Computed values

rev-vdW-DF2 predicts that Zn substituting for one W atom at a depth of 2.2 Å in W(110) has a z(Zn) − z(top atoms of clean surface) of -2.19 Å, a displacement Δr of Zn from its nominal lattice site of 0.02 Å, a shortest Zn–W distance of 2.76 Å, a QTAIM charge of Zn of 0.02 e and a maximum displacement of the host atoms of 0.08 Å.
rev-vdW-DF2 predicts that a substitutional Zn atom in the top layer of Pd(111) has a z(Zn) − z(top atoms of clean surface) of -0.06 Å, a displacement Δr of Zn from its nominal lattice site of 0.06 Å, a shortest Zn–Pd distance of 2.70 Å, a QTAIM charge of Zn of 0.47 e and a maximum displacement of the host atoms of 0.03 Å.
rev-vdW-DF2 gives Zn substituting for one Si atom at a depth of 4.4 Å in Co/Si-terminated CoSi(100) a z(Zn) − z(top atoms of clean surface) of -4.39 Å, a displacement Δr of Zn from its nominal lattice site of 0.01 Å, a shortest Zn–Co distance of 2.41 Å, a shortest Zn–Si distance of 2.69 Å, a QTAIM charge of Zn of 0.24 e and a maximum displacement of the host atoms of 0.11 Å.
rev-vdW-DF2 predicts that a substitutional zinc impurity on a host site 2.2 Å below the stepped (211) face of rhodium has a z(Zn) − z(top atoms of clean surface) of -2.26 Å, a displacement Δr of Zn from its nominal lattice site of 0.03 Å, a shortest Zn–Rh distance of 2.61 Å, a QTAIM charge of Zn of 0.48 e and a maximum displacement of the host atoms of 0.03 Å.
rev-vdW-DF2 gives Zn substituting for one Cu atom at a depth of 2.5 Å in Cu(110) a z(Zn) − z(top atoms of clean surface) of -2.47 Å, a displacement Δr of Zn from its nominal lattice site of 0.01 Å, a shortest Zn–Cu distance of 2.50 Å, a QTAIM charge of Zn of 0.24 e and a maximum displacement of the host atoms of 0.03 Å.
rev-vdW-DF2 predicts that Zn substituting for one Al atom at a depth of 2.4 Å in Al(111) has a z(Zn) − z(top atoms of clean surface) of -2.38 Å, a displacement Δr of Zn from its nominal lattice site of 0.02 Å, a shortest Zn–Al distance of 2.84 Å, a QTAIM charge of Zn of -0.52 e and a maximum displacement of the host atoms of 0.02 Å.
rev-vdW-DF2 predicts that Zn in place of one Mo atom 2.4 Å below the Si-terminated Mo3Si(110) surface has a z(Zn) − z(top atoms of clean surface) of -2.42 Å, a displacement Δr of Zn from its nominal lattice site of 0.08 Å, a shortest Zn–Si distance of 2.45 Å, a shortest Zn–Mo distance of 2.54 Å, a QTAIM charge of Zn of 0.05 e and a maximum displacement of the host atoms of 0.16 Å.
rev-vdW-DF2 predicts that Zn in place of one Sc atom 4.9 Å below the Al/Sc-terminated Al3Sc(111) surface has a z(Zn) − z(top atoms of clean surface) of -4.81 Å, a displacement Δr of Zn from its nominal lattice site of 0.11 Å, a shortest Zn–Al distance of 2.80 Å, a QTAIM charge of Zn of -0.34 e and a maximum displacement of the host atoms of 0.06 Å.